Calculations on gadolinium-doped wurtzite Al0.83Sc0.17N (2.08% of cation sites) (stress-free, one quasi-random Al39Sc8GdN48 cell) with LDA yield a piezoelectrically stiffened longitudinal sound velocity along the c axis of 9.30 km s⁻¹.
Calculations on the NH3* adlayer on ε-TaN(10-11) (N termination) (1.12 nm² cell) with optB88-vdW//rev-vdW-DF2 (remark: not checked against measurements; the program warned about an electronic state) yield an average E_ads at 7.1 adsorbates/nm², negative for exothermic adsorption of -0.86 eV.
With optB88-vdW//r2SCAN+rVV10, we obtain for MoO2Cl2 adsorbed on clean C54-TiSi2(001) (1.57 nm² cell) (remark: not checked against measurements; the slab has a lower form) a ΔE_ads for the molecularly adsorbed state (negative = stable) of -5.22 eV.
With r²SCAN, we obtain for carbon incorporated on the sulfur sublattice in 2H-tungsten disulfide [P6_3/mmc, no. 194] (2H polytype, at the measured lattice, charge 0) a mean QTAIM charge q(W) of 3 atoms 2.0 Å from the centre of the defect of 1.46 e, a Bader charge on a single S atom at 2.6 Å from the defect centre of -0.64 e, a mean QTAIM charge q(S) of 6 atoms 3.2 Å from the centre of the defect of -0.69 e, a mean QTAIM charge q(W) of 3 atoms 3.8 Å from the centre of the defect of 1.38 e and a mean QTAIM charge q(S) of 5 atoms 4.0 Å from the centre of the defect of -0.70 e.
With rev-vdW-DF2, we obtain for the band of the rock of AsH2 bonded to Si (one mode per cell) at the reacting site after the step AsH3(g) → AsH2* + H* (at the two atoms of one dimer (bare Si and bare Si)) on clean Si(001)-2×1 (2.4 nm² cell) (remark: the product may have lower forms) an ω_harm of 611 1/cm.
With LDA on r2SCAN+rVV10 geometries, we obtain for an unsupported (100) nanosheet comprising 8 cationic layers of t-Hf0.5Zr0.5O2 (P42/nmc) (indexed on a 3.6 × 3.6 × 5.2 Å cell, Hf and Zr in alternate planes, in-plane lattice relaxed, with areas as cut, bare) (remark: not checked against measurements; the film left that phase as it relaxed, and what it became depends on the search) a surface excess energy per unit area relative to the parent crystal, averaged over both sides of 1.027 J m-2, an E_rel (reference: bulk monoclinic P21/c) of 381.8 meV per cation and a magnitude of the vacuum-level step across the film of 0.00 eV.
Calculations on the metal atom (of those within 4 Å) whose 1s level changes most at interstitial H (charge +1) in amorphous InGaZnO4 with r²SCAN (remark: such values missed their lab check, which had only other elements; a learned potential made the glass; some sites include a lasting rearrangement of the glass) yield a mean magnitude of the ¹¹⁵In quadrupolar coupling constant C_Q over 11 sites where that atom is In of 252 MHz, a min. absolute ¹¹⁵In QCC (C_Q, 11 In sites) of 206 MHz, a largest ¹¹⁵In NMR quadrupolar coupling magnitude C_Q among 11 sites where the atom in question is indium of 338 MHz, a 1σ dispersion in the magnitude of C_Q (e²qQ/h) for ¹¹⁵In over 11 indium sites of 37 MHz, a mean absolute nuclear quadrupole coupling constant C_Q of indium-115 across the 7 sites with 5 bonded oxygen neighbours of 248 MHz and a mean absolute nuclear quadrupole coupling constant C_Q of indium-115 across the 4 sites with 6 bonded oxygen neighbours of 259 MHz.
Calculations on wurtzite Al0.67Sc0.33N(0001) sandwiched between short-circuited Zr-terminated ZrB2(0001) electrodes (8 cation planes thick, ordered alloy with zigzag chains of the rarer cation, AlB2-type ZrB2 strained to fit the film, abrupt single-domain model, planes counted from the interface that the polarization points away from) with r2SCAN+rVV10 (remark: not checked against measurements) yield an out-of-plane polar cation–anion displacement in cation layer 7 of 0.54 angstrom and an out-of-plane polar cation–anion displacement in cation layer 8 of 0.51 angstrom.
Calculations on a complex of carbon incorporated on the oxygen sublattice and the oxygen vacancy in alpha-alumina (charge +1, spin 1/2, about C1 symmetry, nucleus: Al with 4 O at 1.77 to 2.03 Å and 1 C at 1.87 Å, 1.87 Å from the atom with the most spin) with DD-PBE0 on HSE06 geometries (remark: the isotropic part lacks core polarization) yield an isotropic ²⁷Al HFCC of -31.8 MHz and a b(²⁷Al) = (A∥ − A_iso)/2 of 2.91 MHz.
With ωB97X-D3(BJ), we obtain for gaseous TaO2F⁺ (doublet, cation of: fluorodioxotantalum) a Ta partial atomic charge (Hirshfeld) of 1.41 e, a minimum Hirshfeld charge on a single O atom of -0.20 e, a most positive oxygen Hirshfeld atomic charge of -0.07 e, a F partial atomic charge (Hirshfeld) of -0.14 e, a Hirshfeld spin population on the Ta atom of -0.08 and a lowest Hirshfeld spin population among the oxygen atoms of 0.25.
Calculations on the gas-phase dissociation W(O)Me → WMe + O with PBE0-D3(BJ)//ωB97X-D3(BJ) (remark: not checked against measurements) yield a bond dissociation energy D_0 of 7.08 eV.
Calculations on MgNi2P [Pnma, no. 62] (r2SCAN structure, axes c < b < a) with PBEsol + Boltzmann transport with a constant mean free path (remark: not checked against measurements) yield a transverse orbital magnetoresistance ratio averaged over three axes for field times mean free path of 100 T nm of 4.1 %, a transverse orbital magnetoresistance ratio averaged over three axes for field times mean free path of 1000 T nm of 87 %, a longitudinal orbital magnetoresistance Δρ/ρ at Bℓ = 100 T nm, averaged over three axes of 1.7 % and a longitudinal orbital magnetoresistance Δρ/ρ at Bℓ = 1000 T nm, averaged over three axes of 26 %.
With r²SCAN, we obtain for titanium nitride (TiN) [Fm-3m, no. 225] (in tension along [210], other stresses relaxed) (remark: this method missed its lab check; in r2SCAN an instability sets in before the peak) an ideal strength in tension (first peak of the true stress vs. strain curve) of 37.5 GPa and an ideal strength normalized by Young's modulus of 0.073.
Calculations on Mg on Zr's site in ZrSiO4 [I41/amd] with r²SCAN (remark: this charge state isn't settled) yield a Bader charge of the Mg atom in charge state +1 of 1.78 e.
With r²SCAN, we obtain for polar orthorhombic (Pca21) ZrO2 with Ce on 12.5% of the cation sites (stress-free, one quasi-random Zr28Ce4O64 cell, uniform polarization reversal through the tetragonal structure) (remark: not checked against measurements) a transition-state energy for polarization switching, relative to the initial polar state of 24.5 meV per formula unit, an E_reversed − E_initial (dopants fixed in place) of 2.9 meV per formula unit and a Ps = ΔP/2 along the c axis of 45.7 μC/cm².
Calculations on gaseous CH3CH2CH2CH2CH3 (10 Pa in 100 Pa of N2) with unimolecular rate theory on ωB97M(2)//PBE0-D3(BJ) (remark: the same calculation in ωB97M-V missed its lab check on main-group rates; faster routes may be missing) yield a log10 of an upper bound on the total one-step unimolecular decomposition rate in s⁻¹ at 100 °C of -31.4, a log10 of an upper bound on the total one-step unimolecular decomposition rate in s⁻¹ at 200 °C of -20.3, a log10 of an upper bound on the total one-step unimolecular decomposition rate in s⁻¹ at 300 °C of -13.0, a log10 of an upper bound on the total one-step unimolecular decomposition rate in s⁻¹ at 400 °C of -8.0 and a T at which k_uni,max = 0.01 s⁻¹ (upper bound, all one-step unimolecular decomposition channels) of 575 °C.
With DLPNO-CCSD(T)/CBS//B3LYP-D4 plus ωB97M-V/SMD solvation, we obtain for the aqueous cleavage of the Si-Si bond of SiH2F-SiH3 (a cluster model of silicon) by HF2⁻ (3 further explicit waters, etchant at 1 mol/L, associative path) (remark: this method missed its lab check; no saddle was found, so a constrained structure stands in for it) an activation free energy from the separated reactants to the first transition state (Si–F bond formation) at 25 °C of 32.5 kJ mol⁻¹.
Calculations on the reaction SiH2(g) + e⁻ → SiH⁻(g) + H(g) with CCSD(T)//ωB97X-D3(BJ) (remark: not checked against measurements) yield a 0 K thermochemical threshold energy of 2.00 eV.
With optB88-vdW//PBE0-D3(BJ), we obtain for the gas-phase reaction BH3 → BH + H2 (remark: not checked against measurements) a ΔrH(298 K) of 352.3 kJ mol⁻¹.
With r²SCAN, we obtain for an In atom (bonded to 5 O; 3.72 Å from the defect) at an O vacancy holding two H (charge +2; as one H on metal and a hydroxyl; the missing O was bonded to 1 In and 3 Zn; nearest metals Zn at 1.8 Å, In at 2.0 Å, Zn at 2.4 Å, Zn at 2.4 Å and In at 3.6 Å) in In-Ga-Zn oxide (amorphous, 5:1:6 metal atomic ratio) (remark: such values missed their lab check, which had only other elements; a learned potential made the glass; includes a lasting rearrangement of the glass) a ¹¹⁵In quadrupole coupling C_Q (eQV_zz/h) of 108 MHz and an asymmetry ηQ of the quadrupole coupling tensor of 0.18.
With B2GP-PLYP-D3(BJ)//ωB97X-D3(BJ), we obtain for the electron-attachment-induced cleavage of vapor-phase PHF2 into neutral PHF and the atomic fluorine anion (remark: not checked against measurements) a 0 K thermochemical threshold energy of 1.76 eV.
With ωB97M(2) with measured sublimation enthalpies and rev-vdW-DF2's formation energy of the solid, we obtain for the reaction IrCp(CO)2(g) + SiHCl3(g) + 3/2 H2(g) → IrSi(s) + CpH(g) + 2 CO(g) + 3 HCl(g) (remark: the same calculation in ωB97M-V missed its lab check) a ΔH_rxn(298 K) of 2.44 eV.
With r2SCAN+rVV10, we obtain for the Mo(110) surface carrying 21.5 adsorbed hydrogen atoms per nm², with no termination before adsorption (0.84 nm² cell) (remark: from a provisional projection) an ICOHP(H-Mo), mean for added H bonded to 2 Mo of -2.02 eV and a mean H-Mo bond order (ICOBI) for added H bonded to 2 Mo of 0.33.
With B3LYP-D4/C-PCM with no outer waters, we obtain for the MoO3(H3SiO4)2(H2O)²⁻ ion in water solution (distorted octahedral, singlet, ligand bound by 2 O, protonated at O ×6; ligand, in any protonation state: silicate) a min. Mo–O bond length (ligand O) of 2.096 angstrom, a longest bond length from Mo to the ligand's O of 2.246 Å, a shortest bond length from Mo to oxo of 1.744 Å, a longest bond length from Mo to oxo of 1.770 Å and a d(Mo–OH2) of 2.448 angstrom.
With HSE06, we obtain for ScRhSi [Pnma, no. 62] (r2SCAN structure, axes b < a < c) an areal ballistic conductance for transport normal to the (001) plane of 0.217 ×10¹⁵ S/m², an areal ballistic conductance for transport normal to the (100) plane of 0.170 ×10¹⁵ S/m², an areal ballistic conductance for transport normal to the (010) plane of 0.273 ×10¹⁵ S/m², an areal ballistic conductance for transport normal to the (110) plane of 0.250 ×10¹⁵ S/m², an areal ballistic conductance for transport normal to the (101) plane of 0.208 ×10¹⁵ S/m² and an areal ballistic conductance for transport normal to the (011) plane of 0.269 ×10¹⁵ S/m².
With PBE0-D3(BJ)//ωB97X-D3(BJ), we obtain for non-resonant production of the Ag⁺/Cl⁻ ion pair by electron impact on gaseous AgCl (remark: not checked against measurements) a 0 K thermochemical threshold energy of 7.22 eV.
With HSE06 on r2SCAN geometries, we obtain for an O atom (neighbours Ga at 1.90 Å (which has 4 O), Ga at 1.90 Å (4 O), Ga at 1.95 Å (3 O); 2.99 Å from the defect) at an O vacancy (charge +1; the missing O was bonded to 2 Ga and 1 Zn; nearest metals Ga at 1.5 Å, Zn at 2.3 Å, Ga at 2.4 Å, Ga at 3.0 Å and Ga at 3.1 Å) in amorphous Ga-Zn oxide (Ga:Zn = 2:1) (remark: not checked against measurements; a learned potential made the glass; this form is never the stable one in HSE06) a Fermi contact coupling A_iso of ¹⁷O of -79.1 MHz, an oxygen-17 principal hyperfine parameter A of smallest magnitude of -68.5 MHz, a ¹⁷O hyperfine tensor eigenvalue of second-largest magnitude of -69.2 MHz and a principal ¹⁷O hyperfine coupling constant of largest magnitude of -99.8 MHz.
Calculations on the reaction SiH3I* → SiH2I* + H* on Si-terminated NiSi2(111) with harmonic transition-state theory on RPBE//rev-vdW-DF2 yield a log10 of the reverse rate coefficient in s⁻¹ per surface site at 300 °C, for unit coverages of the reacting species of 2.0 and a log10 of the reactive sticking coefficient at 300 °C of -9.9.
Calculations on the reaction [C4H9O3P]H* + HfCp(NMe2)3 → [C4H9O3P]Hf(C5H5)(NMe2)2* + HNMe2 (HfCp(NMe2)3 = (cyclopentadienyl)tris(dimethylamido)hafnium) at a full inhibitor layer of butylphosphonic acid (bound by BuPO3H2 + OH* → PC4H10O3* + H2O; 3.4 per nm²) on amorphous SiO2 with 4.1 OH per nm² (1.45 nm² cell, gas at 10 Pa) with transition-state theory on r2SCAN+rVV10 (remark: not checked against measurements; from a constrained structure, not a true saddle; one patch of a glass that a learned potential made; the slab has a lower form; the top may be a constrained point on the way into the layer; with estimated vibrations) yield an Arrhenius parameter Ea for the rate constant from the adsorbed state at 250 °C of 0.43 eV, a log10 of the attempt frequency for reaction from the adsorbed state in s⁻¹ at 250 °C of 10.2, a log10 of the rate constant from the adsorbed state in s⁻¹ at 250 °C of 6.1, a log kb (base 10, backward reaction, s⁻¹) at 250 °C of -2.6 and a log10 of the reaction probability at 250 °C of -7.4.
With r2SCAN+rVV10, we obtain for monoclinic (P21/c) HfO2 with Sr on 3.12% of the cation sites and compensating vacancies on 1.56% of the O sites (clamped to the polar phase's (001) plane at -2% biaxial strain, in its own lowest orientation, one quasi-random Hf31SrO63 cell) an effective number of nearest neighbors of Sr of 5.5, an average bond length of Sr of 2.378 angstrom, an effective number of nearest neighbors of Hf of 6.6, an average bond length of Hf of 2.105 angstrom, an effective number of nearest neighbors of O of 3.3 and an average bond length of O of 2.107 angstrom.
Calculations on the removal of one surface atom as SiF(g) on Si0.5Ge0.5(100)-(2×1) with one H per dimer atom, after substituting F for 1.6 H per nm² (1.23 nm² cell) with r2SCAN+rVV10 (remark: not checked against measurements; an upper bound; one random arrangement of the alloy) yield an E_removal (easiest site found, any ligands from the surface) of 5.71 eV.
With r2SCAN+rVV10, we obtain for the reaction O-H* + O-HfCl3* → (O)2HfCl2* + HCl (later ligand exchange; following O-H* + HfCl4 → O-HfCl3* + HCl; the grafted Hf is bonded to two O and one OH of the surface) on hydroxylated monoclinic ZrO2(-111) with 4.5 bridging OH/nm² (1.33 nm² cell) (remark: the saddle may be that of another motion) a d(H–Cl) at the TS (bond formed) of 1.30 angstrom, a TS bond length of the O–H bond that is cleaved of 2.40 angstrom, a TS bond length of the Hf–Cl bond that is cleaved of 2.81 angstrom and a lower bound on the imaginary vibrational wavenumber of the transition state of 228 1/cm.